Simulation summary

We ran r2SCAN ΔSCF on a Ga atom (neighbours O at 1.85, 1.93, 1.96, 1.98 and 2.12 Å; nearest metal Ga at 3.09 Å) in non-crystalline In–Ga–Zn oxide with [In]:[Ga]:[Zn] = 2:3:1 (defect-free, quenched sample 8) (remark: not checked against measurements; a learned potential made the glass) and found that its core-level Ga 2p binding-energy shift (relative to its element's mean in the defect-free film) is 0.23 eV.

We ran PBEsol ΔSCF on HSE06 geometries on a Ga atom (bonded to 4 N at 1.88 to 2.34 Å; 2.0 Å from the defect's centre; 0.9 Å into the GaN from the interface at the N face (000-1) of GaN) at interstitial H (charge +1; 2.8 Å into the GaN from the interface at the N face (000-1) of GaN) in a stack of pseudomorphic Al0.25Ga0.75N layer on a GaN(0001) substrate (remark: atoms' shifts narrowly missed their lab check; one small model of the interface; the alloy is an ordered stand-in) and found that its core-level Ga 2p binding-energy shift (relative to the same atom without the defect) is 1.03 eV, its initial-state part of the Ga 2p shift (relative to the same atom without the defect) is 1.17 eV and its final-state (screening) part of the Ga 2p shift (relative to the same atom without the defect) is -0.14 eV.

When a Ga atom (with a share of the trapped electrons; neighbours O at 1.89, 2.00 and 2.04 Å; nearest metal Ga at 2.83 Å; 1.51 Å from the defect) at an O vacancy (charge 0; the missing O was bonded to 4 Ga; nearest metals Ga at 1.5 Å, Ga at 2.0 Å, Ga at 2.3 Å, Ga at 2.4 Å and Ga at 3.3 Å) in a-InGaO (In:Ga = 1:5) is calculated with HSE06 ΔSCF on r2SCAN geometries (remark: not checked against measurements; a learned potential made the glass), the core-level Ga 2p binding-energy shift (relative to its element's mean in the defect-free film) is -0.85 eV.

When a Ga atom (neighbours O at 1.84, 1.85 and 1.88 Å; H at 1.54 Å; nearest metal Zn at 3.11 Å; 1.54 Å from the defect) at interstitial H (charge -1; as H on metal; nearest metals Ga at 1.5 Å, Ga at 2.6 Å, Ga at 2.8 Å, Ga at 3.1 Å and Zn at 3.1 Å) in a-GaZnO (Ga:Zn = 2:1) is calculated with HSE06 ΔSCF on r2SCAN geometries (remark: not checked against measurements; a learned potential made the glass; usually not the lowest form at this charge; includes a lasting rearrangement of the glass; without the cell's charged background, about 0.2 eV higher per unit of positive charge), the core-level Ga 2p binding-energy shift (relative to its element's mean in the defect-free film) is -0.38 eV.

When a Ga atom (with a share of the trapped electrons; neighbours O at 1.87, 1.91 and 1.93 Å; nearest metal Ga at 2.49 Å; 2.54 Å from the defect) at interstitial H (charge -1; as a hydroxyl; nearest metals Ga at 2.5 Å, Zn at 2.6 Å, Zn at 2.8 Å, Zn at 2.8 Å and Ga at 3.1 Å) in a-GaZnO (Ga:Zn = 1:1) is calculated with LAK ΔSCF on r2SCAN geometries (remark: not checked against measurements; a learned potential made the glass; metals trap two of the electrons; includes a lasting rearrangement of the glass; without the cell's charged background, about 0.2 eV higher per unit of positive charge), the core-level Ga 2p binding-energy shift (relative to its element's mean in the defect-free film) is -0.51 eV.

We ran HSE06 ΔSCF on a Ga atom (bonded to 4 O at 1.82 to 1.93 Å; 2.8 Å from the defect's centre; 0.8 Å into the amorphous InGaZn4O7 from the interface) at an O vacancy (charge +2; 0.6 Å into the amorphous InGaZn4O7 from the interface) in a stack of a-HfO2/a-InGaZn4O7 stack (remark: atoms' shifts narrowly missed their lab check; one small model of the interface; includes a wider rearrangement of the stack) and found that its core-level Ga 2p binding-energy shift (relative to the mean line inside the amorphous InGaZn4O7 without the defect) is -0.05 eV.

When a Ga atom (neighbours O at 1.83, 1.85 and 1.86 Å; H at 1.57 Å; nearest metal Zn at 3.01 Å; 1.57 Å from the defect) at an O vacancy with one H 3.1 Å away (charge -1; as H on metal; the missing O was bonded to 3 Ga; the metals nearest to the vacant site are Ga at 1.6 Å, Ga at 2.3 Å, Ga at 2.6 Å, Ga at 3.0 Å and Zn at 3.2 Å) in non-crystalline In–Ga–Zn oxide with [In]:[Ga]:[Zn] = 1:4:1 is calculated with HSE06 ΔSCF on r2SCAN geometries (remark: not checked against measurements; a learned potential made the glass; it may ionize in a larger cell; metals trap two of the electrons, and in HSE06 such forms are almost never as stable as charge +1; includes a lasting rearrangement of the glass; without the cell's charged background, about 0.2 eV higher per unit of positive charge), the core-level Ga 2p binding-energy shift (relative to its element's mean in the defect-free film) is -0.40 eV.

When a metal with a share of the trapped electrons at an O vacancy holding one H (charge -1; with two electrons trapped on metals) in non-crystalline In–Ga–Zn oxide with [In]:[Ga]:[Zn] = 2:1:3 is calculated with r2SCAN ΔSCF (remark: not checked against measurements; a learned potential made the glass; without the cell's charged background, about 0.2 eV higher per unit of positive charge; most sites may ionize in a larger cell; some sites include a lasting rearrangement of the glass; most sites are probably less stable than at charge +1), the core-level Ga 2p binding-energy shift (relative to its element's mean in the defect-free film, mean over 6 sites where that is Ga) is -0.60 eV, the core-level Ga 2p binding-energy shift (relative to its element's mean in the defect-free film, lowest of 6 sites where that is Ga) is -0.89 eV and the core-level Ga 2p binding-energy shift (relative to its element's mean in the defect-free film, highest of 6 sites where that is Ga) is -0.23 eV.

We ran HSE06 ΔSCF on r2SCAN geometries on a Ga atom (with a share of the trapped electrons; neighbours O at 1.92, 1.95 and 1.96 Å; nearest metal Zn at 2.43 Å; 3.13 Å from the defect) at interstitial H (charge -1; as a hydroxyl; nearest metals Ga at 2.3 Å, Ga at 2.4 Å, Ga at 2.6 Å, Zn at 2.7 Å and Ga at 3.1 Å) in a-GaZnO (Ga:Zn = 5:1) (remark: not checked against measurements; a learned potential made the glass; metals trap two of the electrons; without the cell's charged background, about 0.2 eV higher per unit of positive charge) and found that its core-level Ga 2p binding-energy shift (relative to its element's mean in the defect-free film) is -0.60 eV.

We ran LAK ΔSCF on r2SCAN geometries on a Ga atom (with a share of the trapped electrons; neighbours O at 1.83, 1.90 and 1.96 Å; nearest metal Ga at 2.41 Å; 2.01 Å from the defect) at an O vacancy (charge 0; the missing O was bonded to 3 Ga; nearest metals Ga at 1.6 Å, Ga at 2.0 Å, Ga at 2.1 Å, In at 3.3 Å and Ga at 3.4 Å) in a-InGaO (In:Ga = 1:2) (remark: not checked against measurements; a learned potential made the glass; includes a lasting rearrangement of the glass) and found that its core-level Ga 2p binding-energy shift (relative to its element's mean in the defect-free film) is -0.81 eV.

We ran PBEsol ΔSCF on HSE06 geometries on a Ga atom (bonded to 3 N at 1.93 to 1.96 Å; 1.9 Å from the defect's centre; 4.4 Å into the GaN from the interface) (the higher in binding energy of 2 such) at an N vacancy (charge +1; 3.4 Å into the GaN from the interface) in a stack of SiO2 on GaN(1-100) (remark: atoms' shifts narrowly missed their lab check; one small model of the interface) and found that its core-level Ga 2p binding-energy shift (relative to the mean line inside the GaN without the defect) is 0.50 eV, its initial-state part of the Ga 2p shift (relative to the mean line inside the GaN without the defect) is 0.89 eV and its final-state (screening) part of the Ga 2p shift (relative to the mean line inside the GaN without the defect) is -0.39 eV.

We ran r2SCAN ΔSCF on a Ga atom (with a share of the trapped electrons; neighbours O at 1.90, 1.92 and 1.98 Å; nearest metal In at 2.69 Å; 2.34 Å from the defect) at interstitial H (charge -1; as a hydroxyl; nearest metals Ga at 2.3 Å, In at 2.5 Å, Ga at 2.5 Å, In at 2.6 Å and In at 2.9 Å) in non-crystalline In–Ga–Zn oxide with [In]:[Ga]:[Zn] = 3:2:1 (remark: not checked against measurements; a learned potential made the glass; metals trap two of the electrons, and in HSE06 such forms are almost never as stable as charge +1; includes a lasting rearrangement of the glass; without the cell's charged background, about 0.2 eV higher per unit of positive charge) and found that its core-level Ga 2p binding-energy shift (relative to its element's mean in the defect-free film) is -0.42 eV.

When a Ga atom (bonded to 3 O at 1.86 to 1.98 Å and 1 Zn at 2.39 Å; 1.4 Å from the defect's centre; 0.6 Å into the amorphous InGa3Zn2O8 from the interface) at an O vacancy (charge 0; 0.2 Å into the amorphous InGa3Zn2O8 from the interface) in a stack of a-Al2O3/a-InGa3Zn2O8 stack is calculated with r2SCAN ΔSCF on HSE06 geometries (remark: atoms' shifts narrowly missed their lab check; one small model of the interface), the core-level Ga 2p binding-energy shift (relative to the mean line inside the amorphous InGa3Zn2O8 without the defect) is -0.71 eV.

When a Ga atom (bonded to 4 O at 1.80 to 1.94 Å; bonded to the added O; 5.4 Å into the amorphous InGaZnO4 from the interface) at interstitial O (charge 0; 5.3 Å into the amorphous InGaZnO4 from the interface) in a stack of a-Al2O3/a-InGaZnO4 stack is calculated with PBEsol ΔSCF on HSE06 geometries (remark: atoms' shifts narrowly missed their lab check; one small model of the interface; includes a wider rearrangement of the stack), the core-level Ga 2p binding-energy shift (relative to the same atom without the defect) is 0.11 eV, the initial-state part of the Ga 2p shift (relative to the same atom without the defect) is 0.12 eV and the final-state (screening) part of the Ga 2p shift (relative to the same atom without the defect) is -0.01 eV.

We ran HSE06 ΔSCF on r2SCAN geometries on a Ga atom (with a share of the trapped electrons; neighbours O at 1.84, 1.88 and 1.91 Å; nearest metal In at 2.86 Å; 1.61 Å from the defect) at an O vacancy with one H 2.7 Å away (charge -1; as H on metal; the missing O was bonded to 3 In; the metals nearest to the vacant site are Ga at 1.6 Å, In at 2.1 Å, In at 2.1 Å, In at 2.2 Å and In at 3.9 Å) in non-crystalline In–Ga–Zn oxide with [In]:[Ga]:[Zn] = 10:1:1 (remark: not checked against measurements; a learned potential made the glass; it may ionize in a larger cell; metals trap two of the electrons, and in HSE06 such forms are almost never as stable as charge +1; without the cell's charged background, about 0.2 eV higher per unit of positive charge) and found that its core-level Ga 2p binding-energy shift (relative to its element's mean in the defect-free film) is -0.39 eV.

When the nearest metal to an H on metal at an O vacancy holding two H (charge 0) in amorphous In-Ga oxide (In:Ga = 1:1) is calculated with LAK ΔSCF on r2SCAN geometries (remark: not checked against measurements; a learned potential made the glass; some sites include a lasting rearrangement of the glass), the core-level Ga 2p binding-energy shift (relative to its element's mean in the defect-free film, mean over 9 sites where that is Ga) is -0.10 eV, the core-level Ga 2p binding-energy shift (relative to its element's mean in the defect-free film, lowest of 9 sites where that is Ga) is -0.41 eV, the core-level Ga 2p binding-energy shift (relative to its element's mean in the defect-free film, highest of 9 sites where that is Ga) is 0.23 eV, the scatter (1σ) of the core-level Ga 2p binding-energy shift (over 9 sites where that is Ga) is 0.21 eV, the core-level Ga 2p binding-energy shift (relative to its element's mean in the defect-free film, mean over the 6 sites where it's bonded to 3 O and 1 H) is 0.00 eV and the core-level Ga 2p binding-energy shift (relative to its element's mean in the defect-free film, mean over the 3 sites where it's bonded to 4 O and 1 H) is -0.31 eV.

When a Ga atom (neighbours O at 1.84, 1.85 and 1.87 Å; H at 1.64 Å; nearest metal Zn at 2.98 Å; 1.64 Å from the defect) at an O vacancy holding one H (charge +1; as H on metal; the missing O was bonded to 1 In, 1 Ga and 2 Zn; nearest metals Ga at 1.8 Å, Zn at 2.0 Å, In at 2.5 Å, Zn at 2.6 Å and Ga at 3.2 Å) in non-crystalline In–Ga–Zn oxide with [In]:[Ga]:[Zn] = 1:1:4 is calculated with LAK ΔSCF on r2SCAN geometries (remark: not checked against measurements; a learned potential made the glass; without the cell's charged background, about 0.2 eV higher per unit of positive charge), the core-level Ga 2p binding-energy shift (relative to its element's mean in the defect-free film) is 0.39 eV.

When a Ga atom (neighbours O at 1.80, 1.80 and 1.80 Å; H at 1.68 Å; nearest metal Ga at 3.03 Å; 1.68 Å from the defect) at an O vacancy holding one H (charge +1; as H on metal; the missing O was bonded to 2 Ga and 1 Zn; nearest metals Ga at 1.8 Å, Ga at 1.8 Å, Zn at 2.6 Å, Zn at 3.2 Å and Ga at 3.4 Å) in non-crystalline In–Ga–Zn oxide with [In]:[Ga]:[Zn] = 1:3:6 is calculated with HSE06 ΔSCF on r2SCAN geometries (remark: not checked against measurements; a learned potential made the glass; without the cell's charged background, about 0.2 eV higher per unit of positive charge), the core-level Ga 2p binding-energy shift (relative to its element's mean in the defect-free film) is 0.16 eV.

We ran LAK ΔSCF on r2SCAN geometries on a Ga atom (with a share of the trapped electrons; neighbours O at 1.87, 1.89 and 1.94 Å; nearest metal Zn at 2.34 Å; 2.52 Å from the defect) at interstitial H (charge -1; as a hydroxyl; nearest metals Ga at 2.3 Å, Zn at 2.5 Å, Ga at 2.5 Å, Ga at 2.8 Å and Zn at 3.0 Å) in non-crystalline In–Ga–Zn oxide with [In]:[Ga]:[Zn] = 1:1:2 (remark: not checked against measurements; a learned potential made the glass; metals trap two of the electrons, and in HSE06 such forms are almost never as stable as charge +1; includes a lasting rearrangement of the glass; without the cell's charged background, about 0.2 eV higher per unit of positive charge) and found that its core-level Ga 2p binding-energy shift (relative to its element's mean in the defect-free film) is -0.75 eV.

We ran r2SCAN ΔSCF on a metal with a share of the trapped electrons at interstitial H (charge -1; with two electrons trapped on metals) in InGaZnO4 (amorphous, low density, 5.24 g/cm³) (remark: not checked against measurements; a learned potential made the glass; without the cell's charged background, about 0.2 eV higher per unit of positive charge; most sites include a lasting rearrangement of the glass; most sites are probably less stable than at charge +1) and found that its core-level Ga 2p binding-energy shift (relative to its element's mean in the defect-free film, mean over 11 sites where that is Ga) is -0.36 eV, its core-level Ga 2p binding-energy shift (relative to its element's mean in the defect-free film, lowest of 11 sites where that is Ga) is -0.73 eV and its core-level Ga 2p binding-energy shift (relative to its element's mean in the defect-free film, highest of 11 sites where that is Ga) is -0.13 eV.

We ran LAK ΔSCF on r2SCAN geometries on a Ga atom (with a share of the trapped electrons; neighbours O at 1.91, 2.03, 2.05 and 2.19 Å; nearest metal Ga at 2.51 Å; 1.6 Å from the defect) at an O vacancy (charge 0; the missing O was bonded to 3 Ga; nearest metals Ga at 1.6 Å, Ga at 1.6 Å, Ga at 2.7 Å, Ga at 3.1 Å and Ga at 3.6 Å) in Ga2O3 (amorphous) (remark: not checked against measurements; a learned potential made the glass) and found that its core-level Ga 2p binding-energy shift (relative to its element's mean in the defect-free film) is -0.38 eV.

When a Ga atom (with a share of the trapped electrons; neighbours O at 1.86, 1.90 and 1.92 Å; nearest metal Ga at 2.55 Å; 1.46 Å from the defect) at an O vacancy (charge 0; the missing O was bonded to 2 Ga and 1 Zn; nearest metals Ga at 1.5 Å, Ga at 1.5 Å, Zn at 2.1 Å, Zn at 3.0 Å and Zn at 3.4 Å) in a-GaZnO (Ga:Zn = 1:5) is calculated with HSE06 ΔSCF on r2SCAN geometries (remark: not checked against measurements; a learned potential made the glass), the core-level Ga 2p binding-energy shift (relative to its element's mean in the defect-free film) is -0.14 eV.